Simulation summary

bare bixbyite In2O3(111), surface In atom (bonded to 5 O, and to Cl of the adsorbate; 1.2 Å below the adsorbate-free surface's top heavy atom) beside the adsorbed product of the step MoO2Cl2 → MoO2Cl* + Cl*, coverage 0.56 per nm² by r2SCAN+rVV10 (remark: the product may have lower forms) => distance from In to its nearest bonded O neighbour 2.10 Å, largest bonded In–O distance 2.29 Å, interatomic distance of the In-Cl bond (substrate to adsorbate) 2.80 Å
the gas-phase reaction Pt(CO)3(NH3) → Pt(CO)2(NH3) + CO by PBE0-D3(BJ) (remark: not checked against measurements) => bond dissociation enthalpy at 298 K 74.8 kJ/mol, ΔS of reaction at T = 298 K and p = 1 bar 155 J/(mol K)
amorphous SiO2 with 4.1 OH per nm², tricarbonyl(trimethylenemethane)ruthenium adsorbed on a full inhibitor layer of 2,2,6,6-tetramethyl-3,5-heptanedione (enol) (bound by Hthd + OH* → C11H19O2* + H2O; 1.4 per nm²), 1.45 nm² cell by HSE06-D3(BJ)//r2SCAN+rVV10 (remark: not checked against measurements; one patch of a glass that a learned potential made; the reference layer relaxed to a lower form; the slab has a lower form) => molecular E_ads, negative for exothermic adsorption -0.56 eV
rhombohedral Al₂O₃ in R3̄c, rhombohedral, corundum phase, (112̄0) biaxial tension, equal in-plane strains, relaxed along the plane normal by DFT (r2SCAN) => ε_zz at ε_xx = ε_yy = 0.8% -0.4 %, ε_zz at ε_xx = ε_yy = 2% -1.1 %, ε_zz at ε_xx = ε_yy = 4% -2.2 %, ε_zz at ε_xx = ε_yy = 6% -3.3 %, ε_zz at ε_xx = ε_yy = 8% -4.5 %
substitutional aluminum on an iridium site in a-Ir₄₅Ta₅₅, site average by DFT (r2SCAN) (remark: not checked against measurements; a learned potential made the glass; only 2 sites gave a value; sites were chosen for an easy hop of the host's atom) => defect-pair binding energy with a neighbouring V_Ir (positive: attractive, negative: repulsive) -0.28 eV, hopping barrier to a neighbouring vacant Ir site 0.98 eV
a-InGaZnO₄ at a low density of 5.53 g/cm³, Zn atom (bonded to 5 O at 1.91 to 2.43 Å), quenched sample no. 7, free of defects by LAK on r2SCAN geometries (remark: such values missed their lab check; a learned potential made the glass; the sign means little, as η is near 1) => ⁶⁷Zn C_Q -27.1 MHz
one O-for-Al substitution 5.3 Å deep in Al₃Ta(110) with Al termination, O displaced from the lattice site after relaxation by RPBE on rescaled rev-vdW-DF2 geometries (remark: the same calculation in rev-vdW-DF2 missed its lab check on pure metals) => formation energy of substitutional O on the Al site relative to H₂O(g) − H₂(g) and Al(s) 2.69 eV
AbA/CaC/AcA/CbC-stacked 4-layer WSe₂, stacking sequence read from the bottom up, capital letters denote anions by optB86b-vdW (remark: not checked against measurements) => a (constrained to the monolayer lattice constant a_ML) 3.297 Å, binding energy per interface between layers 24.99 meV/Å^2, potential step ΔV (upper minus lower vacuum) 0.0 mV, vertical 2D polarization (up is positive) 0.000 pC/m
B2* → 2 B* on Al/Rh-terminated RhAl(110) by RPBE//rev-vdW-DF2 (remark: not checked against measurements) => reaction energy with each species adsorbed separately -0.50 eV
dipolar dissociation (DD) channel e⁻ + IrOBr → Br⁻ + [IrO]⁺ + e⁻ (gas phase) by r2SCAN-D4//ωB97X-D3(BJ) (remark: not checked against measurements) => thermochemical threshold E_th(0 K) 9.59 eV
pristine copper (111) substrate, Ta atom (bonded to 5 Cl, and to 2 Cu of the surface) of intact adsorbed TaCl5, θ = 1.14 nm⁻² by RPBE ΔSCF on r2SCAN+rVV10 geometries (remark: its lab check passed, but had no case like this; its calibration, in a metal, may not carry over; less sure for a transition metal in a compound) => Ta 4f7/2 core-level binding energy relative to E_F (calibrated against one experimental peak) 24.41 eV
atomic Cl adsorbed on bare tetragonal SrTiO3(001), SrO-ended, θ = 0.83 nm⁻² by HSE06-D3//r2SCAN+rVV10 (remark: not checked against measurements; the real surface's reconstruction is left out) => E_ad (negative values indicate attraction to the surface) -2.32 eV, adsorption energy referenced to half a gas-phase Cl₂ molecule -1.00 eV
Hf₀.₅Zr₀.₅O₂ (polar orthorhombic Pca2₁) doped with Fe on 6.25% of the cation sublattice and charge-balanced by vacancies on 1.56% of O sites, at zero stress, single quasirandom Hf₁₅Zr₁₅Fe₂O₆₃ supercell without domain walls, tensor axes: 1 long axis, 3 along P (P = 0 in fluorite) by r2SCAN+rVV10 => electronic (clamped-ion) part of the piezoelectric coefficient e33 0.61 C m⁻², e33 − e33^(0), with e33^(0) the clamped-ion term -2.36 C m⁻², clamped-ion elastic constant C33 434 GPa
formation of Hhfac* and NH₂NH* from hfac* and N₂H₄* on Ru(0001), Hhfac: hexafluoroacetylacetone (enol), hfac: hexafluoroacetylacetonate by harmonic transition-state theory on optB88-vdW//rev-vdW-DF2 (remark: the same calculation in rev-vdW-DF2 missed its lab check on barriers) => 300 °C reverse rate constant per site at unit coverages, log10(k/s⁻¹) 9.0
wurtzite GaN, substitutional Gd on the Ga site (GdGa), neutral charge state, defect density 1×10²⁰ cm⁻³ by HSE06 (partly with r2SCAN force constants) + T-matrix and Boltzmann transport (remark: the same calculation in r2SCAN missed its lab check; from a small supercell, whose images affect the defect strongly) => average defect scattering rate of 1 THz phonons from mass contrast alone 0.075 ns⁻¹, average defect scattering rate of 1.5 THz phonons from mass contrast alone 0.45 ns⁻¹, average defect scattering rate of 2 THz phonons from mass contrast alone 1.8 ns⁻¹, average defect scattering rate of 3 THz phonons from mass contrast alone 25 ns⁻¹, average defect scattering rate of 4 THz phonons from mass contrast alone 94 ns⁻¹, average defect scattering rate of 6 THz phonons from mass contrast alone 30 ns⁻¹
CH3C adsorbed on Si-terminated ZrSi2(021) (axes c < a < b) by rev-vdW-DF2 => shortest C-Si distance (adsorbate C, surface Si) 1.89 Å, shortest C-Zr distance (adsorbate C, surface Zr) 2.56 Å, internal C-C bond length of the adsorbate 1.55 Å, d(C–H) in the adsorbate 1.10 Å
pristine TiN(100), surface Ti atom (bonded to 5 N, and to O of the adsorbate; 0.1 Å above the adsorbate-free surface's top heavy atom; one of 2 alike) beside intact adsorbed MoO2Cl2, θ = 0.86 nm⁻² by PBEsol ΔSCF on r2SCAN+rVV10 geometries (remark: its lab check passed, but had no case like this; its calibration, in a metal, may not carry over) => Ti 2p3/2 core-level binding energy relative to E_F (calibrated against one experimental peak) 455.11 eV
O-covered Ir(111) (0.25 ML, fcc sites, 2×2), surface O atom (bonded to Ir, and to C and Al of the adsorbate; 0.9 Å above the adsorbate-free surface's top heavy atom) beside reacted AlMeCl2 (split into AlCl2 (on Ir and O) and CH3 (on O)), θ = 0.98 nm⁻² by r2SCAN+rVV10 (remark: other products may be lower) => O–Ir bond length 2.14 Å, interatomic distance of the O-C bond (substrate to adsorbate) 1.43 Å, interatomic distance of the O-Al bond (substrate to adsorbate) 1.79 Å
the reaction SiClCH3* → CH3* + SiCl* on Si-terminated C54-TiSi2(111) by rev-vdW-DF2 (remark: not checked against measurements) => reaction energy with each species adsorbed separately 0.40 eV
gas-phase protolysis Rh(acac)(cod) + HCOOH → Rh(HCOO)(cod) + Hacac, Hacac: acetylacetone (enol), acac: acetylacetonate, cod: 1,5-cyclooctadiene by ωB97M-V//ωB97X-D3(BJ) (remark: this method missed its lab check on activation energies; the saddle lies below the separated products) => ΔH‡ (298 K, singlet path, vs. separated reactants) -14.6 kJ/mol
amorphous Si3N4 with 4.3 NH2 and 4.3 NH per nm², reaction [C2H2N3]* + HfCl4 → Cl* + [C2H2N3]HfCl3 at a full inhibitor layer of 1,2,4-triazole (bound by triazole + NH2* → C2H2N3* + NH3; 3.4 per nm²), less one molecule per cell,, 1.16 nm² cell by optB88-vdW//r2SCAN+rVV10 (remark: not checked against measurements; its edge-sharing tetrahedra may be unusually reactive; one patch of a glass that a learned potential made; the slab has a lower form) => ΔE_rxn (separated reactants → adsorbed products) -0.71 eV, ΔE_r for non-interacting reactants going to non-interacting products 0.22 eV
Al-doped HfO₂/SiO₂ dielectric stack on the (001) surface of silicon, O atom (bonded to 1 Si at 1.61 Å and 1 Al at 1.70 Å with an angle of 147°; 0.8 Å into the amorphous SiO2 from the SiO2/HfO2 interface nearest the channel's upper face) in a stack by hybrid DFT (HSE06) (remark: one small model of the interface) => O IAO charge (ground state) -0.94 e
rhombohedral GeTe, substitutional Sn on the Te site (SnTe) by DD-RSH-CAM (remark: this method missed its lab check) => most positive stable charge 0.00 e, lowest stable defect charge state -2 e
unsupported 5-cation-layer Hf₀.₅Zr₀.₅O₂ (111) slab cleaved from the monoclinic P21/c phase, layer-by-layer Hf/Zr alternation, 2 O per surface exchanged for F (2 F per O) in a 49 Å² cell by r2SCAN on r2SCAN+rVV10 geometries (remark: not checked against measurements) => surface energy γ (mean of both faces, relative to the crystal and free HF and H2O at 0 K) -0.01 J/m^2, energy above the monoclinic bulk (space group P21/c), with HF and H₂O referenced to the free molecules at 0 K -4.4 meV per cation, substitution energy per O replaced with 2 F, relative to the clean slab, with HF as reactant and H₂O as by-product (negative if exothermic) -2.178 eV, vacuum-level difference ΔE_vac between the two sides (absolute value) 0.06 eV
tetragonal (P42/nmc) Hf0.5Zr0.5O2 with Al on 3.12% of the cation sites and Ta on 3.12% of the cation sites, stress-free, one quasi-random Hf15Zr15AlTaO64 cell by HSE06 on r2SCAN+rVV10 geometries (remark: the same calculation in r2SCAN+rVV10 missed its lab check) => total energy relative to the ferroelectric orthorhombic phase (Pca21) 34.2 meV per formula unit
monoclinic HfO₂ in P2₁/c, monoclinic, H–N complex (Hᵢ–N_O), O site in a shell of 4 Hf, mean radius 2.20 Å, charge states -1 and -2 with net moments of 1 μB and 0 μB respectively, the -1 state being metastable by DFT (r2SCAN) (remark: one charge is never the lowest (negative U); the pair isn't bound at some charges; this method missed its lab check) => (−/2−) CTL above the VBM 2.13 eV, (−/2−) CTL below the CBM 2.46 eV
[Hg(C₃H₄N₂)(H₂O)₅]²⁺ complex in water, distorted octahedral, singlet, ligand bound by 1 ring N, protonated at ring N; ligand, in any protonation state: pyrazole by B3LYP-D4/C-PCM with no outer waters => Hg–N(ring) bond length 2.153 Å, shortest mercury–water bond length 2.289 Å, maximum Hg–O(water) bond length 2.725 Å
amorphous In-Ga-Zn oxide (In:Ga:Zn = 2:1:1), Ga atom (neighbours O at 1.87, 1.87 and 1.89 Å; H at 1.54 Å; nearest metal In at 3.00 Å; 1.54 Å from the defect) at interstitial H (charge -1; as H on metal; nearest metals Ga at 1.5 Å, In at 2.3 Å, In at 2.9 Å, In at 3.1 Å and In at 3.3 Å) by LAK ΔSCF on r2SCAN geometries (remark: not checked against measurements; a learned potential made the glass; usually not the lowest form at this charge; includes a lasting rearrangement of the glass; without the cell's charged background, about 0.2 eV higher per unit of positive charge) => XPS chemical shift ΔE_b of the Ga 2p level relative to its mean in the defect-free film 0.27 eV
amorphous oxide with a metal composition of In:Ga:Zn = 2:1:2, O atom (neighbours Ga at 1.83 Å (which has 5 O), Zn at 1.88 Å (4 O), In at 2.12 Å (6 O); 2.44 Å from the defect) at interstitial H (charge 0; as H on metal; nearest metals Zn at 1.7 Å, Zn at 2.0 Å, In at 3.1 Å, Ga at 3.1 Å and Zn at 3.3 Å) by LAK on r2SCAN geometries (remark: a learned potential made the glass; the structure isn't a minimum in HSE06; this form is never the stable one in HSE06) => Fermi contact coupling A_iso of ¹⁷O -51.0 MHz, smallest-magnitude ¹⁷O A-tensor principal component -23.0 MHz, principal ¹⁷O HFCC (middle in magnitude) -23.0 MHz, oxygen-17 principal hyperfine parameter A of largest magnitude -106 MHz
Ti in place of one Si atom 1.5 Å below the Si-terminated IrSi(011) surface, axes b < a < c by rev-vdW-DF2 (remark: this method missed its lab check on pure metals; a whole plane shifted sideways, so it may depend on the slab's size) => substitution energy E_sub (Ti on the Si site, elemental solid reference states) 0.30 eV
BaZrO₃ with the perovskite structure, (111) layer biaxially strained by +2%, R3̄c space group by DFT (LDA) (remark: not checked against measurements) => strain energy with respect to the stress-free structure 50.5 meV per formula unit, average in-plane stress (tensile positive) 5.9 GPa
the gas-phase dissociative electron attachment e⁻ + acac → CH3C(O)CHCO + CH3⁻, parent molecule: the neutral radical of the acetylacetonato ligand by PBE0-D3(BJ)//ωB97X-D3(BJ) (remark: not checked against measurements) => thermochemical threshold E_th(0 K) 1.36 eV